Computed values

* As1 Li1 Pd5 [P4/mmm, No. 123]: LDA (remark: doubtful) mean density of states in a window of roughly ±0.2 eV centred on E_F 0.482 states/eV per atom
* 4H-SiC, -0.5% biaxial strain in the (11-20) plane: MEAM (force field) energy relative to the unstrained structure 0.807 meV per atom, mean in-plane normal stress in the tension-positive convention -2.508 GPa
* BeCd2ZnTe4 [R3m], +3% biaxial strain in the (0001) plane: PBE0+SOC theoretical energy band gap 2.18 eV
* Ag1 Pt1 [P4/nmm, No. 129]: r2SCAN C13 138.0 GPa, C33 207.5 GPa, C44 61.17 GPa, Poisson's ratio (Hill) 0.356, longitudinal wave velocity of the polycrystalline aggregate 3.928 km/s, polycrystalline transverse sound velocity 1.857 km/s
* Ac1 K2 Se4 Y1 [P2/m, No. 10]: MACE-MPA-0 (machine-learned potential) volume per atom 32.6 A^3/atom
* Ba1 Fe1 O3 [Pm-3m, No. 221], -2.25% biaxial strain in the (001) plane, other dimensions held: HSE06 lowest zone-center optical phonon frequency (negative if imaginary) 162.7 1/cm
* SrCuIn [C2/m]: PBEsol mean density of states in a window of roughly ±0.2 eV centred on E_F 0.549 states/eV per atom, Hill shear modulus 15.93 GPa, E_Hill 41.96 GPa, unscreened plasma energy averaged over polarisation directions 3.797 eV, mean ρ_0 × λ over crystal directions 18.17 10⁻¹⁶ Ω m², Poisson's ratio (Hill) 0.317
* BaH4O2BrCl [Cm]: PBEsol density ρ 2.387 g/cm³, average distance from each atom to its closest neighbor 1.443 Å, a-axis length 10.04 Å, b-axis lattice constant 9.442 Å, unit cell dimension c 4.806 Å, conventional unit-cell parameter β 118.2 °
* ordered MgGeP1.5Sb0.5 [C2, No. 5]: SCAN (remark: doubtful: it includes the strain energy of another functional's geometry) formation energy per atom -0.29 eV per atom
* MoRh3Al2 [P4/mmm]: BEEF-vdW bulk modulus B 211 GPa
* rutile SnO2, +4.5% shear strain between [001] and [110]: PET-OMAD-S (machine-learned potential) energy relative to the unstrained structure 6.709 meV per atom, shearing stress (τ) 3.959 GPa
* Al6 As4 P1 Sb1 [Pmm2, No. 25]: r2SCAN (remark: doubtful: two programs disagree under PBEsol) direction-averaged hole mass m_h (harmonic mean) 0.413 m_e